Calculations on the reaction Al(C2H5)I2* → AlI2* + C2H5* on Al/Cu-terminated η2-CuAl(001) (axes b < c < a) with optB88-vdW//rev-vdW-DF2 (remark: the same calculation in rev-vdW-DF2 missed its lab check) yield a reaction barrier measured from the adsorbed reactant of 0.56 eV and an E$_{TS}$ relative to the gas-phase reactant of -1.86 eV. With RPBE//rev-vdW-DF2, we obtain for the decomposition of SiBr$_2$I* into SiBrI* and Br* over the Mo/Si-terminated (110) facet of MoSi$_2$ in its tetragonal phase a reaction barrier measured from the adsorbed reactant of 0.08 eV. Calculations on cyclo[CCHCHCHCH]* → cyclo[CCCHCHCH]* + H* on Rh(100) with r2SCAN+rVV10//rev-vdW-DF2 (remark: the same calculation in rev-vdW-DF2 missed its lab check) yield a reaction barrier measured from the adsorbed reactant of 0.58 eV. With r2SCAN+rVV10//rev-vdW-DF2, we obtain for *CH$_3$CH$_2$OH → *CH$_2$CH$_2$OH + *H on CH$_2$CHCHCH$_2$*-precovered Ru(0001), 2.0 CH$_2$CHCHCH$_2$* nm⁻² (simulation cell of 1.02 nm² in the surface plane) (remark: the same calculation in rev-vdW-DF2 missed its lab check on clean surfaces' barriers) a reaction barrier measured from the adsorbed reactant of 0.76 eV and a transition-state energy relative to the separately adsorbed products of 1.01 eV. Calculations on Cl elimination from adsorbed SiH$_2$Cl$_2$ to adsorbed SiH$_2$Cl on Si-terminated TaSi$_2$(10$\bar{1}$2) already carrying 9.2 Cl/nm² (simulation cell of 1.53 nm² in the surface plane) with optB88-vdW//rev-vdW-DF2 (remark: the same calculation in rev-vdW-DF2 missed its lab check on clean surfaces' barriers; the surface itself rearranges; the layer rearranges into a lower form than its reference; it may split as it lands; the layer has a lower arrangement that the search missed; counts from the reactant's rearranged layer; the top may be too high, as its layer is in a higher form than the reactant's; may include a further rebuilding of the surface; the layer is metastable; only an estimate, as no saddle converged) yield a reaction barrier measured from the adsorbed reactant of 3.06 eV. Calculations on the reaction HI* → H* + I* on Si-terminated tetragonal WSi2(112) precovered with 14.5 O per nm² (1.24 nm² cell) with rev-vdW-DF2 (remark: this method missed its lab check on clean surfaces' barriers; the surface itself rearranges; the layer has a lower arrangement that the search missed; the barrier may be too high, as the path starts above the reactants' lowest state; the layer rearranges into a higher form than its reference, and a lower one may exist; may include a further rebuilding of the surface) yield a reaction barrier measured from the adsorbed reactant of 1.96 eV. With optB88-vdW//rev-vdW-DF2, we obtain for the reaction Ni(iPr-dad)2* → Ni(iPr-dad)* + iPr-dad* on Al/Ni-terminated NiAl(110) precovered with 1.8 CH3CH(CH2)CH3 per nm² (1.64 nm² cell, iPr-dad: 1,4-diisopropyl-1,4-diazabutadiene) (remark: the same calculation in rev-vdW-DF2 missed its lab check on clean surfaces' barriers; DFT didn't follow the whole path) a reaction barrier measured from the adsorbed reactant of 0.86 eV. Calculations on the reaction CH3OH* → CH3* + OH* on Ir(111) precovered with 1.9 (MeCp) per nm² (1.61 nm² cell) with r2SCAN+rVV10//rev-vdW-DF2 (remark: the same calculation in rev-vdW-DF2 missed its lab check on clean surfaces' barriers) yield a reaction barrier measured from the adsorbed reactant of 1.95 eV, a transition-state energy relative to the separately adsorbed products of 2.38 eV and an E$_{TS}$ relative to the gas-phase reactant of 1.34 eV. Calculations on the reaction MoBr4* → MoBr3* + Br* on Si-terminated Mo3Si(110) precovered with 7.4 Br per nm² (1.35 nm² cell) with RPBE//rev-vdW-DF2 (remark: the reactant is unbound in this method, so this means little) yield a reaction barrier measured from the adsorbed reactant of 4.69 eV. Calculations on SiH* → H* + Si* on Co/Si-terminated CoSi$_2$(110) with r2SCAN+rVV10//rev-vdW-DF2 (remark: the same calculation in rev-vdW-DF2 missed its lab check) yield a reaction barrier measured from the adsorbed reactant of 0.77 eV. With rev-vdW-DF2, we obtain for the reaction CH3CHCH2N(CH3)CH3* → CH3N(CH3)CH2CHCH2* + H* on Ni/Si-terminated NiSi(010) (axes b < a < c) (remark: this method missed its lab check) a reaction barrier measured from the adsorbed reactant of 1.51 eV. Calculations on AlHI$_2$_ads → AlI$_2$_ads + H_ads on aluminum-terminated Ni$_2$Al$_3$(10$\bar{1}$1) with rev-vdW-DF2 (remark: this method missed its lab check) yield a reaction barrier measured from the adsorbed reactant of 0.53 eV and an E$_{TS}$ relative to the gas-phase reactant of -2.18 eV. Calculations on Mo(acac)3* → Mo(acac)2* + acac* on CO-modified Mo(110) (CO coverage 8.0 nm⁻²) (1.75 nm² cell, acac: acetylacetonate) with RPBE//rev-vdW-DF2 (remark: a lower path may have been missed; the reactant is unbound in this method, so this means little) yield a reaction barrier measured from the adsorbed reactant of 0.65 eV. With optB88-vdW//rev-vdW-DF2, we obtain for the reaction Al(CH$_3$)$_3$F* → Al(CH$_3$)$_3$* + F* on Al-terminated D023-ZrAl$_3$(110) (remark: the same calculation in rev-vdW-DF2 missed its lab check) a reaction barrier measured from the adsorbed reactant of 1.06 eV. Calculations on the reaction Ti(CH3)2Cp2* → Ti(CH2)(CH3)Cp2* + H* on Si-terminated C54-TiSi2(111) precovered with 8.8 Si per nm² (simulation cell of 1.82 nm² in the surface plane) with RPBE//rev-vdW-DF2 (remark: a pose with a barely broken bond is lower; an adsorbed state may be short-lived; the search may have missed a lower arrangement of the layer; only an estimate, as no saddle converged; the reactant is unbound in this method, so this means little) yield a reaction barrier measured from the adsorbed reactant of 0.78 eV. With rev-vdW-DF2, we obtain for *CH$_2$CHCHCH$_2$ → *CH$_2$CHCHCH + *H on the Hf/N-terminated HfN(100) facet (remark: this method missed its lab check) a reaction barrier measured from the adsorbed reactant of 1.70 eV and an E$_{TS}$ relative to the gas-phase reactant of -0.67 eV. Calculations on the elementary step CuI* → Cu* + I* on the Al-terminated θ-CuAl$_2$(001) surface pre-covered with 21.9 Cu per nm² (simulation cell of 1.46 nm² in the surface plane) with RPBE//rev-vdW-DF2 (remark: the surface itself rearranges; the layer rearranges into a lower form than its reference; an adsorbed state may be short-lived; it may split as it lands; the layer has a lower arrangement that the search missed; the barrier may be far too high, as the path may not begin at the reactant's lowest pose; counts from the reactant's rearranged layer; the top may be too high, as its layer is in a higher form than the reactant's; the layer is metastable; the top lies below the separated reactants or products) yield a reaction barrier measured from the adsorbed reactant of 0.79 eV. Calculations on CH$_3$* + SiBr* formation from SiBrCH$_3$* on the (210) plane of HfSi with a terminating Si layer (unit cell edges b < c < a) with r2SCAN+rVV10//rev-vdW-DF2 (remark: the same calculation in rev-vdW-DF2 missed its lab check) yield a reaction barrier measured from the adsorbed reactant of 1.42 eV. Calculations on the reaction Co(tmeda)Cl2* → Co(CH3N(CH2)CH2CH2N(CH3)CH3)Cl2* + H* on Co/Si-terminated CoSi(100) precovered with 10.2 H per nm² (1.56 nm² cell, tmeda: tetramethylethylenediamine) with RPBE//rev-vdW-DF2 (remark: the reactant is unbound in this method, so this means little) yield a reaction barrier measured from the adsorbed reactant of 1.69 eV. Calculations on the dissociation of adsorbed CHCHCHCHCH into adsorbed CHCHCHCHC and H on Pt(111) with RPBE//rev-vdW-DF2 yield a reaction barrier measured from the adsorbed reactant of 0.63 eV.